sinoite (disilicon dinitride oxide), palladium interstitial migration, path: the lowest for long-range travel along one line, charge 0; HSE06 (remark: not checked against measurements); migration energy barrier: 0.42 eV; migration volume (positive if pressure raises the barrier): 4.2 Å^3; dE_m/dε for in-plane biaxial strain, (001) plane (ε > 0 in tension): -98 meV/%; strain derivative of the migration barrier for uniaxial stress along [100] (tensile strain positive): -14 meV/%
TiAl3 in I4/mmm, V migration by the vacancy mechanism, starting from V on Al's site and a vacancy of Al, whose lowest pair has V moved to Ti's site; RPBE on r2SCAN geometries (remark: not checked against measurements; a lower, disordered structure isn't counted; an upper bound; activation energies built on it missed their lab check); migration energy in the (001) plane: 1.20 eV; upper bound on the barrier to 3D long-range migration, E$_{m}$: 1.47 eV; highest saddle-point energy for solute jumps, relative to the most stable solute–vacancy pair: 0.89 eV
diffusion of the pair of substitutional Cl and a vacancy on Al sites in bulk L12 Al3Sc; RPBE (remark: not checked against measurements); activation energy for migration: 1.41 eV
iridium monosilicide (IrSi) in Pnma, #62, gallium interstitial migration, lattice parameters b < a < c; optB86b-vdW on r2SCAN geometries (remark: not checked against measurements); diffusion barrier along [010]: 0.47 eV; migration energy in the (100) plane: 1.07 eV; 3D migration barrier: 1.38 eV; formation energy of the highest transition state for Ga migration, referenced to bulk Ga: 2.43 eV; E$_{int}$ − E$_{min}$, with E$_{int}$ for the true interstitial and E$_{min}$ for the lowest-energy form, on a host site: 0.35 eV; activation energy for migration as a true interstitial, with no stop on a host atom's site: 1.30 eV
theta-aluminium oxide in C2/m, #12, chlorine interstitial migration, path: the lowest for long-range travel along one line, charge +1; HSE06 (remark: not checked against measurements); migration energy barrier: 0.20 eV
diffusion of the pair of substitutional Cl and a vacancy on Al sites in bulk θ-CuAl2; PBEsol (remark: the same calculation in r2SCAN missed its lab check); activation energy for migration: 1.16 eV
VN in P-6m2, Ti migration by the vacancy mechanism, on V's site, paired with a vacancy of V; r2SCAN (remark: not checked against measurements; activation energies built on it missed their lab check); migration energy in the (001) plane: 2.49 eV; upper bound on the barrier to 3D long-range migration, E$_{m}$: 2.73 eV; highest saddle-point energy for solute jumps, relative to the most stable solute–vacancy pair: 2.04 eV
niobium disilicide (NbSi$_{2}$) in P6$_{2}$22, #180, vanadium diffusion by exchange with a vacancy, occupying the Nb lattice site, associated with a missing Nb atom; RPBE on r2SCAN geometries (remark: not checked against measurements; an upper bound; activation energies built on it missed their lab check); diffusion barrier along [001]: 4.70 eV; upper bound on the barrier to 3D long-range migration, E$_{m}$: 4.80 eV; highest saddle-point energy for solute jumps, relative to the most stable solute–vacancy pair: 4.18 eV
Ta$_{5}$N$_{6}$ in P6$_{3}$/mcm, #193, hafnium interstitial migration; PBEsol on r2SCAN geometries (remark: not checked against measurements; a lower path may be missing; may be a little too low, as the path may rely on the cell's periodic images); migration energy in the (001) plane: 5.49 eV; upper bound on the barrier to 3D long-range migration, E$_{m}$: 6.85 eV; formation energy of the highest transition state for Hf migration, referenced to bulk Hf: 5.12 eV; activation energy for migration as a true interstitial, with no stop on a host atom's site: 15.37 eV
tantalum mononitride (TaN) in P$\bar{6}$2m, #189, indium interstitial migration; PBEsol on r2SCAN geometries (remark: not checked against measurements); diffusion barrier along [001]: 2.70 eV; 3D migration barrier: 3.24 eV
Ta$_{2}$AlC in P6$_{3}$/mmc, #194, silicon diffusion by exchange with a vacancy, occupying the Al lattice site, associated with a missing Al atom; r2SCAN (remark: not checked against measurements; activation energies built on it missed their lab check); migration energy in the (001) plane: 0.74 eV; highest saddle-point energy for solute jumps, relative to the most stable solute–vacancy pair: 0.46 eV
Mo2C in Pbcn, Ti migration by the interstitial mechanism, axes a < c < b; optB86b-vdW on r2SCAN geometries (remark: not checked against measurements); diffusion barrier along [001]: 1.00 eV; 3D migration barrier: 1.22 eV; formation energy of the highest transition state for Ti migration, referenced to bulk Ti: 4.94 eV
niobium subnitride (Nb$_{2}$N) in P$\bar{3}$1m, #162, palladium diffusion by exchange with a vacancy, occupying the Nb lattice site, associated with a missing Nb atom; RPBE on r2SCAN geometries (remark: not checked against measurements; activation energies built on it missed their lab check); migration energy in the (001) plane: 2.98 eV; upper bound on the barrier to 3D long-range migration, E$_{m}$: 3.08 eV; highest saddle-point energy for solute jumps, relative to the most stable solute–vacancy pair: 0.87 eV
WC in P-6m2, Re migration by the vacancy mechanism, on W's site, paired with a vacancy of W; RPBE on r2SCAN geometries (remark: not checked against measurements; activation energies built on it missed their lab check); diffusion barrier along [001]: 4.01 eV; upper bound on the barrier to 3D long-range migration, E$_{m}$: 4.48 eV; highest saddle-point energy for solute jumps, relative to the most stable solute–vacancy pair: 3.38 eV
osmium (Os) in P6$_{3}$/mmc, #194, iron diffusion by exchange with a vacancy, occupying the Os lattice site, associated with a missing Os atom; PBEsol on r2SCAN geometries (remark: not checked against measurements); migration energy in the (001) plane: 2.83 eV; upper bound on the barrier to 3D long-range migration, E$_{m}$: 2.92 eV; highest saddle-point energy for solute jumps, relative to the most stable solute–vacancy pair: 1.84 eV; impurity–vacancy binding energy (positive if attractive): -0.07 eV
dititanium nitride (Ti$_{2}$N) in P4$_{2}$/mnm, #136, yttrium diffusion by exchange with a vacancy, occupying the Ti lattice site, associated with a missing Ti atom; RPBE on r2SCAN geometries (remark: not checked against measurements; activation energies built on it missed their lab check); diffusion barrier along [001]: 2.29 eV; upper bound on the barrier to 3D long-range migration, E$_{m}$: 2.41 eV; highest saddle-point energy for solute jumps, relative to the most stable solute–vacancy pair: 1.03 eV